Simulation summary

- reaction SiH* → H* + Si* on Si-terminated Mo3Si(110) precovered with 8.9 C per nm², slab area 1.35 × 10⁻¹⁴ cm² per cell: optB88-vdW//rev-vdW-DF2 (remark: not checked against measurements; the surface itself rearranges; the layer rearranges into a higher form than its reference, and a lower one may exist; an adsorbed atom has sunk below the surface; an adsorbed state may be short-lived; may include a further rebuilding of the surface) reaction energy (each species adsorbed separately) -0.24 eV
- the aqueous cleavage of the Ge-Ge bond of Ge(OH)-Ge at a corner of a ten-atom cage cut from germanium and capped with H, as on a (111) face (a cluster model of germanium) by HF, 3 further explicit waters, etchant at 1 mol/L, associative path: LC-ωPBE-D3(BJ)/SMD//B3LYP-D4 (remark: this method missed its lab check) Gibbs energy of the reactant complex relative to the separated reactants (25 °C) 12.6 kJ/mol, Gibbs energy of the first transition state relative to the separated reactants (Ge-F forms, 25 °C) 102.8 kJ/mol, Gibbs energy of the first intermediate relative to the separated reactants (adduct, 25 °C) 99.9 kJ/mol, Gibbs energy of the second intermediate relative to the separated reactants (with the bond broken and a new group on the center, 25 °C) 153.1 kJ/mol, Gibbs energy of the third transition state relative to the separated reactants (H transfer, 25 °C) 146.6 kJ/mol, Gibbs energy of the product complex relative to the separated reactants (25 °C) 16.9 kJ/mol
- a-Si3N4 with 4.3 NH2/nm² and 4.3 NH/nm², etch step (*N)2(*NH)SiF + HF(g) → (*N)(*NH)SiF2 + *NH (HF breaking the Si-N back bond (to *N)), 1.16 nm² slab cell, reaction at the Si with starting bonds of 1.61 Å to F and 1.70, 1.78 and 1.82 Å to N, of which the 1.78 Å one is cleaved: rev-vdW-DF2//r2SCAN+rVV10 (remark: not checked against measurements; a proton is already shared or passed in the adsorbed state; one patch of a glass that a learned potential made; one site of one small amorphous model; the surface is metastable, as it has a lower form) adsorption energy before reaction (negative if bound) -0.78 eV
- TiO2:Al,Cl (α-PbO2 structure, 2 Al_Ti and 2 Cl_O per cell of 8 f.u.), most favorable arrangement found, P1 symmetry, no external stress: r2SCAN+rVV10 (remark: not checked against measurements; the α-PbO2-type cell is partly reconstructed; the α-PbO2-type cell's phonons weren't tested) mean bond length of Al 1.832 Å, effective coordination number of Al 4.2, mean bond length of Ti 1.898 Å, effective coordination number of Ti 4.5
- the aqueous cleavage of the Sn-O bond of Sn(OH)-OSnOH (a cluster model of SnO) by acid hydrolysis with H3O⁺, 3 further explicit waters, etchant at 1 mol/L, hydrolysis: PBE0-D3(BJ)/SMD//B3LYP-D4 (remark: this method missed its lab check; the change with temperature is unreliable; rough, as its top isn't a saddle; the metal has fewer neighbors than in many solids, so may react far more easily than its film; the metal may hold too few waters; ωB97M-V's barriers on metals are below measured ones; forms with a further bridge, which can be much lower, were left out) log10 of the Eyring rate per bond in s⁻¹ (80 °C, 1 mol/L of etchant) 7.1, log10 of the Eyring rate per bond in s⁻¹ (160 °C, 1 mol/L of etchant) 8.2
- Si–O bond cleavage in Si(OH)3-OH by F⁻ in aqueous solution, extra explicit waters: 6, etchant: 1 M, mechanism: associative: ωB97M-V/SMD//B3LYP-D4 (remark: this method missed its lab check) electronic energy of the reactant complex relative to the separated reactants -59.1 kJ/mol, electronic energy of the first transition state relative to the separated reactants (Si-F forms) -31.3 kJ/mol, electronic energy of the intermediate relative to the separated reactants (adduct) -52.9 kJ/mol, electronic energy of the second transition state relative to the separated reactants (Si-O breaks and 2 H transfers) 12.5 kJ/mol, electronic energy of the product complex relative to the separated reactants -46.7 kJ/mol
- amorphous La2O3, reaction La-O + NH3 → La-NH2 + H-O of one molecule with one La-O bond, at one 2.34 Å bond picked as typical, with the attacked La bonded to 7 O, and the leaving O to 4 La at angles of 96°, 102° and 102° to the bond: r2SCAN+rVV10 (remark: a learned potential made the glass; other bonds change too; the attacked bond doesn't fully break) zero-point correction to the reaction energy (from the free gas and the empty glass) 0.04 eV
- amorphous In-Ga-Zn oxide (In:Ga:Zn = 1:1:4), O atom (of those within 4 Å) whose 1s level changes most at an O vacancy (charge 0): r2SCAN with a full core hole (remark: such values missed their lab check; a learned potential made the glass; some sites may ionize in a larger cell; some sites include a lasting rearrangement of the glass) shift of the onset of the O K-edge absorption (relative to the same atom without the defect, highest of 25 sites) 0.86 eV, scatter (1σ) of the shift of the onset of the O K-edge absorption (over 25 sites) 0.32 eV, shift of the onset of the O K-edge absorption (relative to the same atom without the defect, mean over the 5 sites where it's bonded to 1 Ga and 3 Zn) -0.16 eV, shift of the onset of the O K-edge absorption (relative to the same atom without the defect, mean over the 3 sites where it's bonded to 2 In and 2 Zn) -0.11 eV, shift of the onset of the O K-edge absorption (relative to the same atom without the defect, mean over the 3 sites where it's bonded to 1 In, 1 Ga and 2 Zn) -0.17 eV, shift of the onset of the O K-edge absorption (relative to the same atom without the defect, mean over the 5 sites where it's bonded to 4 Zn) -0.31 eV
- antiferrodistortive STO, titanium-site technetium, charge +2, spin 1/2, about C1 symmetry, nucleus: O with 1 Tc at 1.88 Å, 1 Ti at 2.10 Å and 2 Sr at 2.75 to 2.76 Å, 1.88 Å from the atom with the most spin: PBEsol on HSE06 geometries (remark: some of the distortion may be the host's own) isotropic ¹⁷O hyperfine coupling a -1.09 MHz, axial ¹⁷O hyperfine coupling b (A∥ = a + 2b) -14.3 MHz, net spin on the atom (in its Voronoi cell) 0.096 electrons
- Ta-doped Σ3 (112)[1-10] symmetric tilt grain boundary of fcc Ir, areal solute density 1.38 atoms/nm²: PBEsol (remark: the same calculation in r2SCAN missed its lab check; the solute's site lies off the boundary plane) segregation energy from its most stable site in bulk Ir (negative if bound) (most stable site) 0.13 eV
- low-cristobalite SiO2 (101) facet terminated by single silanols at 4.9/nm², O atom (in H3O2Si; bonded to O and Si) of the adsorbed product of the step O-SiH3* + H2O2 → O-SiH2(OOH)* + H2 (earlier: SiH3(NiPr2) binds at O-H and loses NiPr2 as HNiPr2), θ = 0.61 nm⁻²: r2SCAN ΔSCF on r2SCAN+rVV10 geometries (remark: not checked against measurements; the product may have lower forms) initial-state part of the O 1s shift (relative to O bonded to H and O in gaseous H2O2) 0.05 eV
- an extra Ni atom in amorphous SrTiO3, charge +1, Fermi level at mid-gap, mean over cells' lowest sites: r2SCAN+rVV10 on r2SCAN geometries (remark: not checked against measurements; a learned potential made the glass) solution energy (against bulk Ni) 0.47 eV, solution energy (against a free Ni atom) -4.37 eV
- Ru(0001) (clean), band of the symmetric Ru-Si stretch of Si bonded to two C and three Ru (mixed with the motion of the slab's own bonds; one mode per cell) at the reacting site after the step SiMe3* → SiMe2* + Me* (earlier: SiMe3(NMe2) dissociates at its bond to NMe2), computational cell 1.0 nm² in area: r2SCAN+rVV10 (remark: such values missed their lab check in r2SCAN+rVV10; the product may have lower forms) harmonic wavenumber 344 cm-1, harmonic wavenumber with D in place of H 317 cm-1
- the reaction SiH2Cl2* → SiHCl2* + H* on Si-terminated MnP-type RhSi(011) (axes b < a < c) precovered with 4.4 PF3 per nm², 1.58 nm² cell: r2SCAN+rVV10//rev-vdW-DF2 (remark: not checked against measurements) reaction energy (each species adsorbed separately) -0.45 eV
- wurtzite-phase Ga0.67Sc0.33N (0001) layer between two grounded N-terminated ZrN (111) contacts, 8-cation-plane alloy slab with ordered zigzag chains of the minor cation, ZrN in the NaCl structure epitaxially strained to the slab, atomically abrupt contacts, no domain walls: LDA on r2SCAN+rVV10 geometries (remark: the same calculation in HSE06 missed its lab check; an electrode reconstructed) electron barrier (interface that the polarization points away from) 2.71 eV, electron barrier (interface that the polarization points toward) 1.30 eV, hole barrier (interface that the polarization points away from) 0.30 eV, hole barrier (interface that the polarization points toward) 1.71 eV
- RuAl (ruthenium aluminide) in Pm-3m, No. 221, atomic O_ads on the (110) face, stepped (5 4 -1) surface, unreconstructed, step direction [1-11], 10.9 Å terrace width, O midway across the terrace with 10.3 Å of step per O, bonded to 1 Al and 2 Ru on the terrace: PBEsol height above the unrelaxed terrace 1.06 Å, shortest O-Al distance 1.81 Å
- clean monoclinic HfO2(-111) surface, C atom (bonded to 3 H and Si; one of 3 alike) of intact adsorbed SiMe3(OMe), θ = 0.76 nm⁻²: r2SCAN+rVV10 bond length C-H 1.09 Å, bond length C-Si 1.86 Å, height above the adsorbate-free surface's top heavy atom 3.7 Å
- o-Hf0.5Zr0.5O2(100)/a-SiO2 heterostructure, O atom (bonded to 1 O at 1.45 Å, 1 Al at 1.98 Å and 1 Zr at 2.07 Å; bonded to the added Al; 1.6 Å into the orthorhombic Hf0.5Zr0.5O2 from the interface) at an O vacancy with 2 Al in place of Hf and Zr beside it (charge +2; 1.2 Å into the orthorhombic Hf0.5Zr0.5O2 from the interface) in a stack: r2SCAN ΔSCF on HSE06 geometries (remark: atoms' shifts narrowly missed their lab check; one small model of the interface; the alloy is an ordered stand-in; a final state kept from drawing electrons into an empty level) core-level O 1s binding-energy shift (relative to the mean line inside the orthorhombic Hf0.5Zr0.5O2 without the defect) 2.90 eV
- HfZrO4 in Pc, vacancy of O next to a vacancy of O, on the O site with 2 Hf + 2 Zr neighbours at a mean 2.19 Å and the O site with 2 Hf + 2 Zr neighbours at a mean 2.19 Å, net spin 1 μB at charge +1 and 0 μB at charge 0, in a metastable form at charge +1: r2SCAN (remark: this method missed its lab check) transition level above valence band (+1/0) 3.11 eV, transition level below conduction band (+1/0) 1.36 eV
- amorphous Ga2O3, Ga atom (bonded to 4 O; 3.06 Å from the defect) at interstitial H (charge +1; as a hydroxyl; nearest metals Ga at 2.4 Å, Ga at 2.5 Å, Ga at 2.8 Å, Ga at 3.0 Å and Ga at 3.1 Å): LAK on r2SCAN geometries (remark: such values missed their lab check; a learned potential made the glass; includes a lasting rearrangement of the glass) quadrupole coupling C_Q of ⁷¹Ga -13.4 MHz
- co-substituted orthorhombic HfO2 (space group Pbcn, No. 60) with 6.25% Y occupancy of the cation sites and 3.12% H occupancy of the anion sites, stress-free, Hf30Y2O62H2 SQS supercell, one configuration: r2SCAN (remark: not checked against measurements) shortest edge of the pseudocubic cell 4.938 Å, middle edge of the pseudocubic cell 5.225 Å, longest edge of the pseudocubic cell 5.720 Å
- phenol adsorbed on bare monoclinic ZrO2(-111), molecular adsorption, coverage 0.75 nm⁻²: r2SCAN+rVV10 (remark: at best metastable, as a reacted form is lower in r2SCAN+rVV10) deformation energy of the surface 0.36 eV, deformation energy of the adsorbate 0.09 eV, interaction energy of the deformed adsorbate and surface -2.09 eV, nonlocal dispersion term of the adsorption energy -0.53 eV
- Si(111), with one OH on each top Si atom, ordered monolayer of the aminosilane C8H21NSi (O-H* + R-SiMe2(NMe2) → O-SiMe2R* + HNMe2, R = butyl), 2.23 molecules per nm², 2 per cell: rev-vdW-DF2 (remark: this kind of calculation missed its lab check; such tilts were far too large) mean tilt of the tails from the surface normal 38 degrees
- α-aluminum oxide in R-3c, No. 167, aluminum-site calcium neighboring interstitial copper, charge +1, spin 1/2, about C1 symmetry, nucleus: Ca with 6 O at 2.06 to 2.31 Å, part of the defect, 3.86 Å from the atom with the most spin: DD-PBE0 on HSE06 geometries (remark: the isotropic part lacks core polarization) isotropic ⁴³Ca hyperfine coupling a -0.82 MHz, axial ⁴³Ca hyperfine coupling b (A∥ = a + 2b) -0.30 MHz